Simulation summary

| Crystal | Space group | Functional | Remark | Energy of mixing from Na2Pd3O4 and Li2Pd3O4 in the Immm structure [meV/atom] |
|---|---|---|---|---|
| NaLiPd₃O₄ | Imm2, #44 | DFT-PBEsol | doubtful: the cell and its end members may not have kept one structure | 7.666 |